Calculated properties

## Tl8S3I2 [C2/m]
r²SCAN+rVV10 results
energy above hull: 73 meV/atom
cohesive energy: 2.83 eV/atom
density: 7.25 g/cm³
formation energy with spin-orbit coupling: -0.371 eV/atom

## Ba2CuMoO6 [I4/mmm, #139]
r²SCAN+U results
electrons per atom (filled shells, Ba 5p): 5.9
band centre from the valence band top (filled shells, Ba 5p): -10.46 eV
electrons per atom (filled shells, Cu 3d): 9.2
band centre from the valence band top (filled shells, Cu 3d): -3.41 eV
electrons per atom (filled shells, Mo 4d): 3.4
band centre from the valence band top (filled shells, Mo 4d): -4.11 eV

## TlVSbCl6 [P312, #149]
r²SCAN+U+rVV10 results
volume: 29.4 Å³ per atom

## Na4Fe2O5 [P21/c, #14]
r²SCAN+U results
largest spin moment within a sphere: 3.64 μB
best other order less best altermagnet: -0.4 meV per magnetic atom

## ScNi4B4 [P42/nmc, #137]
r²SCAN results
quadrupole coupling size (Ni): 10.3 MHz
highest NQR line (Ni): 5.20 MHz
field gradient Vzz (B): -0.76 ×10²¹ V/m²
field gradient's asymmetry (B): 0.20
quadrupole coupling size (B): 0.745 MHz
highest NQR line (B): 0.375 MHz

## FeNi3Pt12 [P4/mmm, #123]
r²SCAN results
mean Bader charge (Fe): 1.06 e
mean Bader charge (Ni): 0.54 e
mean Bader charge (Pt): -0.22 e

## AtI [Cmcm]
r²SCAN+rVV10 shifted to the HSE06 gap results
refractive index at long wavelengths: 2.87
electronic permittivity: 8.22
refractive index at 589 nm: 3.70
birefringence at long wavelengths: 1.634
birefringence at 589 nm: 2.760
onset of direct absorption at 1 per μm: 2.27 eV

## HfZr5Al3 [P63/mcm, #193]
r²SCAN results
quadrupole coupling size (Al): 2.31 MHz
highest NQR line (Al): 0.665 MHz